Calculated properties

amorphous SiO2 surface with an OH density of 4.1 nm⁻², reaction CHO2* + H2O → HCOOH + OH* at a full inhibitor layer of HCOOH (bound by HCOOH + OH* → CHO2* + H2O; 4.1 per nm²), 1.45 nm² supercell, gas pressure 10 Pa by transition-state theory on optB88-vdW//r2SCAN+rVV10 (remark: r2SCAN+rVV10 missed its lab check on layers' densities and losses; one patch of a glass that a learned potential made; the loss may only thin the layer; the reference surface relaxed to a lower form; the slab has a lower form) → log10 of the site-normalized net reaction rate in s⁻¹ at 150 °C, with competing channels neglected 1.3, log10 of the site-normalized net reaction rate in s⁻¹ at 250 °C, with competing channels neglected 1.0, log10 of the site-normalized net reaction rate in s⁻¹ at 350 °C, with competing channels neglected 0.9, log10 of the site-normalized net reaction rate in s⁻¹ at 450 °C, with competing channels neglected 0.7